DFT results

- N4TaTi2Zr in P2/m, substitutional antimony impurity at the tantalum site (SbTa), sublattice concentration 1/4: r²SCAN+D3(BJ) substitution energy 6.00 eV
- Au3Ag2In4 in P3m1, neutral In-on-Au antisite (next to 4 Ag and 4 In), 36-atom cell: HSE density of states within about 0.4 eV of the Fermi level 0.296 states/eV per atom
- CaS5Sn2 in P-1: HSE energy of formation -0.82 eV per atom
- Pb3Se4Sn2Te in R3m, (11-20) surface, film 6.5 angstroms in thickness: HSE ionization potential 4.71 eV